Simulation summary

Task: estimate the DFT (r2SCAN) result for Si on the O site in hexagonal lanthanum sesquioxide (on the 2d site with 4 La + 3 O neighbours at a mean 2.60 Å).
Answer: distance from the Si atom to its nearest neighbour, O (charge +6) 1.62 Å, displacement of the Si atom from the lattice site (charge +6) 0.80 Å, distance from the Si atom to its nearest neighbour, O (charge +4) 1.70 Å, displacement of the Si atom from the lattice site (charge +4) 0.79 Å, distance from the Si atom to its nearest neighbour, O (charge 0) 1.79 Å and displacement of the Si atom from the lattice site (charge 0) 1.22 Å

Task: estimate the DD-RSH-CAM result for Si on the Zr site in HfZrO4 (hafnium zirconate) [Cmmm] (remark: this charge state isn't settled).
Answer: distance from the Si atom to its nearest neighbour, O (charge +4) 1.59 Å, displacement of the Si atom from the lattice site (charge +4) 0.80 Å, distance from the Si atom to its nearest neighbour, O (charge +1) 1.77 Å, displacement of the Si atom from the lattice site (charge +1) 0.19 Å, distance from the Si atom to its nearest neighbour, O (charge 0) 1.84 Å and displacement of the Si atom from the lattice site (charge 0) 0.01 Å

Q: What does DFT (r2SCAN) give for Si on the Y site in cubic yttrium sesquioxide [Ia-3] (on the 24d site with 6 O neighbours at a mean 2.28 Å) (remark: this charge state isn't settled)?
A: The distance from the Si atom to its nearest neighbour, O (charge +1) is 1.69 Å, the displacement of the Si atom from the lattice site (charge +1) is 0.35 Å, the distance from the Si atom to its nearest neighbour, O (charge 0) is 1.67 Å, the displacement of the Si atom from the lattice site (charge 0) is 0.38 Å, the distance from the Si atom to its nearest neighbour, O (charge -2) is 1.73 Å and the displacement of the Si atom from the lattice site (charge -2) is 1.08 Å.

Task: estimate the DFT (r2SCAN) result for Si on the O site in rhombohedral lithium metaniobate [R3c].
Answer: distance from the Si atom to its nearest neighbour, O (charge +1) 1.68 Å, displacement of the Si atom from the lattice site (charge +1) 1.56 Å, distance from the Si atom to its nearest neighbour, O (charge 0) 1.72 Å and displacement of the Si atom from the lattice site (charge 0) 1.08 Å

Q: What does DFT (r2SCAN) give for Si on O's site in HfO2 [Pca21] (on the 4a site with 3 Hf + 1 O neighbours at a mean 2.21 Å)?
A: The distance from the Si atom to its nearest neighbour, O (charge 0) is 1.82 Å, the displacement of the Si atom from the lattice site (charge 0) is 0.84 Å, the distance from the Si atom to its nearest neighbour, Hf (charge -2) is 2.40 Å and the displacement of the Si atom from the lattice site (charge -2) is 0.76 Å.

Task: estimate the DFT (r2SCAN) result for Si on the O site in macedonite (lead(II) titanate) (on the 1b site with 1 Ti neighbours at a mean 1.76 Å).
Answer: distance from the Si atom to its nearest neighbour, O (charge +6) 1.68 Å, displacement of the Si atom from the lattice site (charge +6) 3.51 Å, distance from the Si atom to its nearest neighbour, O (charge +2) 1.73 Å, displacement of the Si atom from the lattice site (charge +2) 1.32 Å, distance from the Si atom to its nearest neighbour, Ti (charge -2) 2.32 Å and displacement of the Si atom from the lattice site (charge -2) 0.14 Å

Q: What does DFT (r2SCAN) give for Si on the In site in cubic diindium trioxide (on the 8a site with 6 O neighbours at a mean 2.18 Å)?
A: The distance from the Si atom to its nearest neighbour, O (charge +1) is 1.86 Å and the displacement of the Si atom from the lattice site (charge +1) is 0.00 Å.

Task: estimate the DFT (r2SCAN) result for Si on the O site in ZnO (zinc monoxide).
Answer: distance from the Si atom to its nearest neighbour, O (charge +4) 1.65 Å, displacement of the Si atom from the lattice site (charge +4) 2.14 Å, distance from the Si atom to its nearest neighbour, O (charge +2) 1.65 Å and displacement of the Si atom from the lattice site (charge +2) 2.60 Å

Q: What does DFT (r2SCAN) give for Si on the O site in alpha-gallium sesquioxide?
A: The distance from the Si atom to its nearest neighbour, O (charge +6) is 1.78 Å, the displacement of the Si atom from the lattice site (charge +6) is 2.05 Å, the distance from the Si atom to its nearest neighbour, O (charge +4) is 1.76 Å, the displacement of the Si atom from the lattice site (charge +4) is 2.15 Å, the distance from the Si atom to its nearest neighbour, O (charge +2) is 1.71 Å and the displacement of the Si atom from the lattice site (charge +2) is 1.25 Å.

Task: estimate the DD-RSH-CAM result for Si on the O site in ZrO2 (zirconium(IV) oxide) [P4_2/nmc] (remark: this charge state isn't settled).
Answer: distance from the Si atom to its nearest neighbour, O (charge +6) 1.72 Å, displacement of the Si atom from the lattice site (charge +6) 2.52 Å, distance from the Si atom to its nearest neighbour, O (charge +4) 1.66 Å, displacement of the Si atom from the lattice site (charge +4) 1.85 Å, distance from the Si atom to its nearest neighbour, Zr (charge -2) 2.45 Å and displacement of the Si atom from the lattice site (charge -2) 0.58 Å

Task: estimate the hybrid DFT (HSE06) result for Si on the Ti site in tetragonal barium metatitanate [P4mm] (remark: the perfect host is probably unstable at 0 K).
Answer: distance from the Si atom to its nearest neighbour, O (charge +2) 1.65 Å, displacement of the Si atom from the lattice site (charge +2) 0.49 Å, distance from the Si atom to its nearest neighbour, O (charge 0) 1.65 Å and displacement of the Si atom from the lattice site (charge 0) 0.45 Å

Q: What does DD-RSH-CAM give for Si on the O site in ceria (ceric oxide) [Fm-3m] (remark: this charge state isn't settled)?
A: The distance from the Si atom to its nearest neighbour, O (charge +6) is 1.63 Å, the displacement of the Si atom from the lattice site (charge +6) is 2.15 Å, the distance from the Si atom to its nearest neighbour, O (charge +3) is 1.67 Å, the displacement of the Si atom from the lattice site (charge +3) is 0.43 Å, the distance from the Si atom to its nearest neighbour, Ce (charge -2) is 2.55 Å and the displacement of the Si atom from the lattice site (charge -2) is 0.00 Å.